DFT results

Q: What does DFT (r2SCAN) give for an In atom (bonded to 5 O; 3.89 Å from the defect) at an O vacancy holding two H (charge +2; as one H on metal and a hydroxyl; the missing O was bonded to 1 In, 1 Ga and 1 Zn; nearest metals In at 2.0 Å, Ga at 2.0 Å, Zn at 2.5 Å, Zn at 2.9 Å and Ga at 2.9 Å) in a-InGaZnO4 (cooling rate 3 K/ps) (remark: not checked against measurements; a learned potential made the glass; without the cell's charged background, about 0.2 eV higher per unit of positive charge; with the core hole its sign may differ)?
A: The initial-state indium 1s core-electron binding energy minus its mean value in the film without defects is 0.04 eV and the In 1s binding energy shift without final-state effects, relative to the same atom in the absence of the defect is 0.04 eV.